Q: What does DFT-HSE06 give for trigonal Mg2Cd2Se3Te (P3m1)?
A: The onset of strong absorption (10 per μm) is 3.440 eV, the reflectance at 589 nm is 18.12 %, the refractive index at 589 nm is 2.482, the extinction coefficient at 589 nm is 0.039, the refractive index at 193 nm is 2.224 and the extinction coefficient at 193 nm is 1.905.

Q: What does PET-MAD-S 1.6 (machine-learned potential) give for orthorhombic MoW3O12 (Pmmm) (+1.6% biaxial (010) strain at constant perpendicular cell length)?
A: The energy relative to the unstrained cell is 10.61 meV/atom and the mean in-plane stress, positive in tension is 7.548 GPa.

Q: What does HSE06+D3(BJ) give for monoclinic V2PtS6 (C2/m) (at 1.5 GPa)?
A: The density of states within about 0.2 eV of the Fermi level is 0.125 states/eV per atom.

Task: estimate the PET-OMat-S (machine-learned potential) result for trigonal Al2Ga2NP3 (P3m1) (remark: without LO-TO splitting).
Answer: highest zone-center phonon 573 cm-1

Q: What does WC give for monoclinic In3YLa2S6 (C2/m) (biaxial ε_∥ = +2.25%, (010) plane)?
A: The computed smallest direct gap is 1.605 eV.

Q: What does DFT-PBEsol give for tetragonal Al3Cu6NbTi2 (P4/mmm)?
A: The density of states within about 0.4 eV of the Fermi level is 0.611 states/eV per atom, the spin polarisation near the Fermi level is 1.18 % and the largest spin moment on one atom is 0.444 μB.

Q: What does DFT (LDA) give for CdMg3S4 (Pmm2)?
A: The computed smallest direct gap is 2.524 eV.

Q: What does DFT-PBEsol give for monoclinic Co6PtIrSi4 (Pm) (biaxial ε_∥ = +0.5%, (001) plane)?
A: The volume is 11 Å³/atom.

Q: What does PET-OMat-S (machine-learned potential) give for tetragonal AuRuTi4 (P4/mmm) (remark: without LO-TO splitting)?
A: The highest zone-center phonon is 319 cm-1.

Task: estimate the DFT-PBEsol result for tetragonal ZnSr4O5 (I4).
Answer: electron effective mass 0.36 m_e

Q: What does DFT-PBEsol give for tetragonal AgBaSbO4 (P-42c)?
A: The median energy of the optical transitions is 6.875 eV.

Q: What does rVV10 give for monoclinic C12F8N4S2 (C2/m)?
A: The volume is 13 Å³/atom.

Task: estimate the HSE06+D3 result for monoclinic SbAlCl6 (C2/m) (biaxial ε_∥ = -1%, (010) plane).
Answer: lattice constant a 14.48 Å, lattice constant b 11.69 Å, lattice constant c 6.430 Å, density 2.354 g/cm³, mean distance to the nearest neighbour 2.206 Å and shortest distance from Sb to its first shell of neighbours 2.317 Å

Q: What does DFT-PBEsol give for Ba3SrAu2O (C2/m) (+1% uniaxial strain along [010], other dimensions held) (remark: doubtful: it relaxed to a cell whose proportions differ from the given one's by over 8%)?
A: The computed band gap is 0.0 eV.

Task: estimate the DFT-r2SCAN result for tetragonal Ni4PtCo2Mn (P4/mmm).
Answer: computed band gap 0.0 eV

Task: estimate the vdW-DF-cx result for trigonal NbWSeTe3 (P3m1).
Answer: formation energy -0.3 eV/atom

Q: What does DFT-r2SCAN give for trigonal NiCo2Si2 (P3m1)?
A: The magnetic moment is 0.3 μB/atom.

Q: What does DFT-r2SCAN give for monoclinic Mn2Mg2S3Te (Cm) (moments aligned ↑↑↓)?
A: The largest spin moment on one atom is 4.410 μB and the energy relative to the parallel start is -91.56 meV per Mn atom.

Q: What does DFT-r2SCAN give for tetragonal Mg5Ba2Si3 (P4mm)?
A: The reflectance at 589 nm is 47.18 %, the refractive index at 589 nm is 3.700, the extinction coefficient at 589 nm is 2.436, the refractive index at 193 nm is 0.662 and the extinction coefficient at 193 nm is 1.790.

Task: estimate the rev-vdW-DF2 result for tetragonal Sn3CuO4 (P4mm) (biaxial ε_∥ = +1%, (001) plane).
Answer: volume 17 Å³/atom

Task: estimate the PET-OMAD-S (machine-learned potential) result for Hf3ZrP4 (P3m1).
Answer: bulk modulus 146 GPa

Task: estimate the EAM (force field) result for Ta6PdPt (Pm-3) (-0.8% uniaxial strain along [111]).
Answer: energy relative to the unstrained cell 0.324 meV/atom and uniaxial stress, positive in tension -0.702 GPa

Task: estimate the HSE06+D3(BJ) result for C6H6S6 (P21/c).
Answer: electron effective mass 1.42 m_e

Q: What does SevenNet-l3i5 (machine-learned potential) give for trigonal GaInAsSb (P3m1)?
A: The formation energy is -0.2 eV/atom.